Calculated properties

With r2SCAN on HSE06 geometries, we obtain for a hydrogen–magnesium defect pair (H_{i}–Mg_{Si}) in α-quartz SiO2 in #154 (charge 0, spin 1/2, about C1 symmetry, nucleus: O with 2 Si at 1.61 Å, 2.62 Å from the atom with the most spin) a ¹⁷O quadrupole coupling constant of -4.96 MHz and a ∫(ρ↑ − ρ↓) dV over the atom's Voronoi cell of 0.018 electrons.